First-principles data

subsurface fluorine occupying an interstitial position in Cu(100), 1.7 F atoms/nm², lowest-energy site 2.15–4.3 Å below the surface by r2SCAN+rVV10 on rescaled rev-vdW-DF2 geometries (remark: the same calculation in rev-vdW-DF2 missed its lab check on pure metals) -> energy of absorption per F atom from HF gas, releasing ½ H2 gas (negative for exothermic uptake) 2.75 eV